Simulation summary

When Ba2MgO6Ru (No. 225) is calculated with DFT (r2SCAN), the bulk modulus is 135 GPa.

We ran r2SCAN+rVV10 shifted to the HSE06 gap on HfMnNa2Te4 (No. 10) and found that its long-wavelength limit of the optical refractive index n∞ is 3.12, its optical dielectric constant is 9.71, its index of refraction at 589 nm is 3.40, its static electronic birefringence is 0.638, its birefringence at 589 nm is 0.452 and its photon energy at which the direct absorption coefficient reaches 1 μm⁻¹ is 0.73 eV.

We ran DFT (r2SCAN) on Y4RhS3 (Cmmm) and found that its abs. cross section per particle volume (small sphere in water, 400–700 nm) is 19 μm²/μm³ and its abs. cross section per particle volume (small sphere in water, 700–1350 nm) is 15 μm²/μm³.

When I6KNa2Np (No. 146) is calculated with r2SCAN+rVV10, the effective hole mass parallel to the ab plane is 27 m_e and the hole effective mass along the c axis is 5.3 m_e.

When CoP4O11 (cobalt ultraphosphate) (No. 14) is calculated with r2SCAN+U, the width of the fully spin-polarized energy window below the VBM is 0.98 eV and the onset of opposite-spin states above the bottom of the conduction band is 0.75 eV.

When CuSe7SnTb3 (No. 173) is calculated with r2SCAN shifted to the HSE06 gap, the ordinary index no at 589 nm (E ⊥ c) is 3.23 and the n (E ∥ c, λ = 589 nm) is 3.14.

When Ge3LaRh6Si (No. 187) is calculated with DFT (r2SCAN), the orbital-resolved DOS at EF for La 5d (eV⁻¹ per La atom) is 0.32, the orbital-resolved DOS at EF for La 4f (eV⁻¹ per La atom) is 0.047, the orbital-resolved DOS at EF for Rh 4d (eV⁻¹ per Rh atom) is 0.42, the orbital-resolved DOS at EF for Ge 4s (eV⁻¹ per Ge atom) is 0.039, the orbital-resolved DOS at EF for Ge 4p (eV⁻¹ per Ge atom) is 0.14 and the orbital-resolved DOS at EF for Si 3p (eV⁻¹ per Si atom) is 0.13.

We ran r2SCAN+U on CaF5V (No. 14) and found that its dE_g/dP is 3.5 meV/GPa, its theoretical band gap volume deformation potential is -0.19 eV, its theoretical hydrostatic deformation potential of the lowest direct gap (dE/d ln V) is -0.08 eV, its d ln μ/d ln V of the magnetic moment μ is 0.04 and its bulk modulus under hydrostatic loading is 54.4 GPa.